Computed values

Compound & System & Theory & Remark & Result \\
\hline
fcc Cu(110) with one adsorbed Cu atom per cell & slab supercell with a 108 Å² surface area per side & r2SCAN meta-GGA & not checked against measurements & k∥-conserving fraction of electron reflection 0.85; fraction of electrons reflected into a different band 0.00 \\
gaseous MoF4(OH) & name: tetrafluoro(hydroxo)molybdenum & r2SCAN-D4//ωB97X-D3(BJ) & not checked against measurements & VIE 9.57 eV; vertical first electron affinity 1.84 eV; adiabatic electron affinity (AEA) 2.56 eV; E(neutral) − E(anion) at the anion's equilibrium geometry 3.03 eV \\
initially bare monoclinic ZrO2(-111), after replacing 3.0 O per nm² by 2 Cl each & removal of one surface atom as ZrCl4(g), 1.33 nm² cell & rev-vdW-DF2//r2SCAN+rVV10 & not checked against measurements; an upper bound & E$_{removal}$ (easiest site found, any ligands from the surface) 5.26 eV \\
tetragonal (P42/nmc) ZrO$_2$ with uncompensated O vacancies on 3.12% of the O sites & clamping: polar-phase (001) plane at 0% biaxial strain, orientation: lowest in energy for this phase, cell: Zr$_{32}$O$_{62}$ & DFT (PBEsol) & not checked against measurements & ⟨ε$_∞$⟩ 6.10 \\
alpha-Al$_2$O$_3$ & tungsten substitutional on aluminum, charge-neutral, N↑ − N↓ = 3 & r2SCAN meta-GGA & - & W–O distance to the 3 nearest O neighbors 2.04 Å; force constant k of the W–O stretch (3 nearest O atoms) 14.4 eV/Å²; 4th to 6th shortest W–O interatomic distance 2.09 Å; W–O stretching force constant for the 4th to 6th nearest O atoms 10.8 eV/Å² \\
*CH$_2$NC → *CHNC + *H over Ni(111) & - & harmonic transition-state theory on rev-vdW-DF2 & this method missed its lab check on barriers & log10 of the forward rate constant in s⁻¹ at 200 °C 5.9; log10 of the forward rate constant in s⁻¹ at 300 °C 7.0; log10 of the forward rate constant in s⁻¹ at 400 °C 7.7; lg(k$_{rev}$/s⁻¹) at 300 °C, site-normalised, unit coverages 8.3 \\
reaction in which peracetic acid oxidizes the Ge–Si bond of the SiGe model cluster Ge(OH)$_3$–SiH$_3$ in water & concerted oxidation pathway, an alternative to the lowest one located, 3 additional explicit waters, etchant concentration 1 mol/L & PBE0-D3(BJ)/SMD//B3LYP-D4 & this method missed its lab check; ωB97M-V's barriers for Ge and SiGe are far above those from measured etch rates & activation free energy at 25 °C (largest rise from the reactants or any earlier minimum) 78.0 kJ mol⁻¹ \\
Ru vacancy in a stack of amorphous SiO2 between Ru(0001) electrodes with 1.1 more O per nm² & located in the electrode at a distance of 4.2 Å from interface #1, CN = 12 (Ru), areal concentration 10.5×10¹³ cm⁻² & LAK & one site in one model; far spins add noise; not checked against measurements & formation energy at the electrode's Fermi level (against hcp Ru) 2.34 eV \\
the gas-phase reaction [TiI4]2 → 2 TiI4 & - & PBE0-D3(BJ) & not checked against measurements; the dimer is a loose pair & 298 K dissociation enthalpy 25.8 kJ mol⁻¹; reaction entropy change at 298 K, 1 bar 166 J/(mol K) \\
H$_2$S on Ru(0001) with every fcc hollow filled by H & adsorbed without dissociation, 0.99/nm² & r2SCAN+rVV10 & - & d$_{min}$(S_ads···Ru_surf), nonbonded 3.84 Å; largest change in S-H bond length on adsorption 0.002 Å \\
Pt(cod) adsorbed on Si-terminated PtSi(011) (axes b < a < c) & cod: 1,5-cyclooctadiene & RPBE//rev-vdW-DF2 & the same calculation in rev-vdW-DF2 missed its lab check & formation energy relative to Pt(s), CH$_4$(g) and H$_2$(g) 8.22 eV \\
gas-phase dissociative electron attachment e⁻ + Zr(NH2)(NMe2) → Zr(NMe2)⁻ + NH2 & - & CCSD(T)//ωB97X-D3(BJ) & not checked against measurements; a ground state's spin is unsure & E$_{th}$ (thermochemical, 0 K) 3.79 eV \\
Hf$_{0.5}$Zr$_{0.5}$O$_2$ (polar orthorhombic, Pca2_1) co-doped with La on 6.25% and Y on 6.25% of cation sites, with charge-compensating vacancies on 3.12% of the O sublattice & zero pressure, single Hf$_{14}$Zr$_{14}$La$_2$Y$_2$O$_{62}$ SQS realization, uniform (no nucleation or domain walls) switching via Pbcm with through-plane O displacement past the cations & r2SCAN+rVV10 & - & V$_{TS}$ per cation 34.09 Å³; calculated band gap E$_g$ (at the transition state) 3.76 eV \\
*CH$_3$C(O)CHCHCHCH → *CH$_2$C(O)CHCHCHCH + *H over Rh(111) & - & r2SCAN+rVV10//rev-vdW-DF2 & not checked against measurements; the slab's lower magnetic state isn't used & Δ$_r$E for separately adsorbed species -0.33 eV \\
the gas-phase reaction CH3CH2OH + cyclo[OSiH2OSiH2OSiH2OSiH2] → CH3CH2OSiH2OSiH2OSiH2OSiH2OH & second reactant: a molecular model of a siloxane ring of four Si; surface modeled: silica & r2SCAN-D4//ωB97X-D3(BJ) & not checked against measurements & enthalpy change from reactants to products at 298 K -18.9 kJ mol⁻¹ \\
amorphous In-Ga-Zn oxide (In:Ga:Zn = 3:1:1) & Ga atom (bonded to 4 O at 1.83 to 1.87 Å), defect-free, quenched sample 4 & r2SCAN meta-GGA & such values missed their lab check; a learned potential made the glass & ⁷¹Ga quadrupole coupling C_Q (eQV_zz/h) -14.7 MHz; η$_Q$ 0.60 \\
otherwise clean silicon (001)-2×1 surface with one phosphorus atom just beneath the site & reaction PH2* → PH* + H* (decomposition of an adsorbed fragment; the group's H moves to a surface Si atom that is two bonds from its site, and its P atom bonds to a surface Si atom that is two bonds from its site) at the two atoms of one dimer (Si-PH2 and Si-H), in-plane supercell area 2.36 nm² & r2SCAN+rVV10 & a bare dimer is flat rather than buckled in some state & H-Si internuclear distance across the new bond in the optimized product structure 1.49 Å; P-Si internuclear distance across the new bond in the optimized product structure 2.42 Å \\
film of HfO$_2$ on nitrided-SiO$_2$/Si(001) & Si atom (bonded to 3 Si at 2.38 to 2.40 Å; 0.0 Å from the defect's centre; 0.2 Å into the Si from the Si/SiO2 interface at the channel's lower face) at a Si dangling bond (backed by three Si) (charge -1; 0.2 Å into the Si from the Si/SiO2 interface at the channel's lower face) in a stack & r2SCAN ΔSCF on HSE06 geometries & atoms' shifts narrowly missed their lab check; one small model of the interface; the frozen core made Si's shifts 12% too large in test molecules & ΔE$_B$(Si 2p) referenced to the mean E$_B$ inside the Si without the defect -1.28 eV \\
gas-phase oxidative addition Ir(MeCp) + NH3 → IrH(MeCp)(NH2) & - & transition-state theory with Eckart tunneling on PBE0-D3(BJ)//ωB97X-D3(BJ) & the same calculation in ωB97M-V missed its lab check on rates; in ωB97M-V at 300 °C it's limited by collisions, so only an upper bound; needs a change of spin, so may be far slower; overstated, as the saddle lies below the reactants; may be far slower at low pressure; strong spin-orbit coupling is left out & log10(k$_∞$/cm³ molecule⁻¹ s⁻¹) at 100 °C on the triplet surface -9.3; log10(k$_∞$/cm³ molecule⁻¹ s⁻¹) at 200 °C on the triplet surface -9.2; log10(k$_∞$/cm³ molecule⁻¹ s⁻¹) at 300 °C on the triplet surface -9.2; log10(k$_∞$/cm³ molecule⁻¹ s⁻¹) at 400 °C on the triplet surface -9.1 \\
amorphous InGaZnO_x (In/Ga/Zn molar ratio 2/1/1) & O atom (neighbours Ga at 1.81 Å (which has 4 O), Zn at 1.93 Å (4 O), In at 2.12 Å (6 O)), defect-free melt-quenched model 4, after rearrangement to a lower-energy configuration, 1 eV broadening, energies calibrated against the measured peak of ZnO & r2SCAN with a full core hole & not checked against measurements; a learned potential made the glass & peak absorption cross section at the oxygen K edge (1st peak out of 2) 1.04 Mb; O K-edge XAS peak cross-section (peak 2 of 2) 0.40 Mb \\
gaseous Ru(CO)3(N2) & name: tricarbonyl(dinitrogen)ruthenium & binary-encounter-Bethe (BEB) theory on Hartree-Fock orbitals with an ωB97M-V threshold & not checked against measurements; Hartree-Fock's electronic state may differ from DFT's & peak electron-impact total ionization cross section (TICS) 15.7 Å²; peak position of the electron-impact ionization cross section 92 eV \\
Ta at the coincidence interface of Rh(111) with Al-terminated α-Al2O3(0001) & substituting on the most open Rh site, one solute atom per 0.75 nm², matched at 3:1 surface cells, rotated by 30°, Al2O3 strained by -2.2% and -2.2% & r2SCAN meta-GGA & not checked against measurements; an idealized interface, with no sites tried inside the Al2O3; the cell's two interfaces act on each other across the thin layer; the host has moments that may be an artifact & segregation energy ΔE$_{seg}$ from a bulk Rh substitutional site (negative if bound) -0.33 eV \\
bcc-W(110)/RuSi(110) (CsCl structure) heterointerface & bottom layer named first, 11:6 surface-cell coincidence, residual strain ≤ 2.1%, close-packed rows at 9° to those of the preceding crystal & PBEsol+SOC + Landauer transport & the same calculation in r2SCAN missed its lab check on sharp joins of pure metals; an idealized interface & area-normalized resistance 4.26 fΩ m²; mean electron reflectance for upward incidence from the lower W 80.0 %; mean backscattering probability for electrons from the upper RuSi 56.3 %; Landauer conductance per unit area 0.1601 ×10¹⁵ S/m² \\
gas-phase reaction Ru(EtCp)Me(CO)2 + H2 → Ru(EtCp)H(CO)2 + CH4 & - & PBE0-D3(BJ) & - & size of the imaginary frequency along the reaction coordinate at the transition state 1040 1/cm; R(H-H) at the transition state, bond breaking 1.101 Å; d(Ru-C) of the breaking bond in the transition state 2.247 Å; internuclear distance of the partially formed C-H bond in the activated complex 1.503 Å; internuclear distance of the partially formed Ru-H bond in the activated complex 1.691 Å \\
amorphous InGaZnO4 & O atom (neighbours Ga at 1.88 Å (which has 5 O), Zn at 2.10 Å (5 O), In at 2.14 Å (5 O), In at 2.35 Å (5 O); 2.62 Å from the defect) at an O vacancy (charge 0; the missing O was bonded to 3 In and 1 Zn; nearest metals Zn at 1.6 Å, In at 2.0 Å, In at 2.3 Å, In at 2.5 Å and Zn at 3.0 Å) & r2SCAN with a full core hole & such values missed their lab check; a learned potential made the glass & E$_{onset}$(with defect) − E$_{onset}$(without defect) for the same atom's O K-edge absorption -0.70 eV; ΔE$_{centroid}$ (O K-edge XAS, relative to the same atom without the defect) 0.06 eV \\
Ag single atom on defective free-standing 1H-WS$_2$ monolayer with a four-atom vacancy (1 W + 3 neighbouring S) cut from the upper side & - & HSE06+rVV10 on r2SCAN+rVV10 geometries & not checked against measurements; leaving the opening costs more & crossing barrier from the upper face to the lower face, with the landed adatom as initial state 0.49 eV; ΔE‡ for upward passage through the sheet, relative to the landing site on the lower face 0.43 eV \\
(0001) face of bare cobalt & ordered monolayer of the alcohol C8H18O (R-OH → RO* + ½ H2, R = octyl), 1-molecule cell, 3.81 molecules/nm² & rev-vdW-DF2 & not checked against measurements; uncertain by about 0.2 μB & change in the ferromagnetic slab's spin magnetic moment on monolayer formation 0.1 μB per molecule \\
Co-doped monoclinic Hf$_{0.5}$Zr$_{0.5}$O$_2$ (P21/c) with Co on 9.38% of cation sites and charge-compensating vacancies on 4.69% of O sites & 0 GPa, Zr$_{15}$Hf$_{14}$Co$_3$O$_{61}$ quasirandom supercell, single configuration & DFT (PBEsol) & - & direction-averaged clamped-strain static permittivity 18.6; lowest eigenvalue of the clamped static dielectric tensor 16.3; intermediate principal clamped static permittivity ε^S 19.4; highest principal component of the static clamped-strain permittivity 20.1 \\
amorphous SiO2 with 4.1 OH per nm² & reaction O-H* + Ru(EtCp)2 → O-Ru(EtCp)* + EtCpH (Ru(EtCp)2 = bis(ethylcyclopentadienyl)ruthenium) at a full inhibitor layer of acetylacetone (enol) (bound by Hacac → C5H7O2* + H*; 0.7 per nm²), 1.45 nm² cell, gas at 10 Pa & transition-state theory on optB88-vdW//r2SCAN+rVV10 & not checked against measurements; one patch of a glass that a learned potential made; the product can fall back, so it assumes a further step that takes 1 s; the slab has a lower form; with estimated vibrations & log10 of the site-normalized net reaction rate in s⁻¹ at 150 °C, with competing channels neglected -10.7; log10 of the site-normalized net reaction rate in s⁻¹ at 250 °C, with competing channels neglected -10.2; log10 of the site-normalized net reaction rate in s⁻¹ at 350 °C, with competing channels neglected -10.3 \\
a C dangling bond (backed by three Si) near the interface of SiO2 on the polar faces of 4H-SiC & 0.8 Å into the 4H-SiC from interface 2, the C face, (000-1), of 4H-SiC against SiO2, total charge 0, reaction: C-H → bare C + H in a nearby bond & RPBE & one path at one site in one model; the same calculation in HSE06 missed its lab check & forward activation energy 3.42 eV; activation energy for the reverse reaction, E$_a$,r 0.06 eV; reaction energy 3.36 eV \\
bare Mo(110) & reaction Mo(NtBu)2(NMe2)2 → Mo(NtBu)2(NMe2)* + NMe2* (Mo(NtBu)2(NMe2)2 = bis(tert-butylimido)bis(dimethylamido)molybdenum) at a full inhibitor layer of trimethoxy(propyl)silane (bound by Si(nPr)(OMe)3 → SiC5H13O2* + CH2O* + ½ H2; 2.0 per nm²), less one molecule per cell,, 1.54 nm² cell, gas at 10 Pa & transition-state theory on optB88-vdW//r2SCAN+rVV10 & not checked against measurements; from a constrained structure, not a true saddle; the inhibitors move aside, over an unknown barrier; the top may be a constrained point on the way into the layer; with estimated vibrations & log10[k(250 °C)/s⁻¹] for the adsorbed precursor state reacting -13.4 \\
gas-phase dissociative ionization e⁻ + GaMe2(OiPr) → GaMe(OiPr) + CH3⁺ + 2 e⁻ & - & B2GP-PLYP-D3(BJ)//ωB97X-D3(BJ) & not checked against measurements & E$_{th}$ (thermochemical, 0 K) 12.92 eV \\